1. D019 Ni3In, under uniaxial strain of -2.4% in the [0001] direction: PET-OMat-S (machine-learned potential) energy relative to the unstrained cell 5.057 meV/atom, uniaxial stress, positive in tension -5.246 GPa
2. RuAgF6 (P-31c), 10 GPa: r2SCAN largest spin moment on one atom 1.684 μB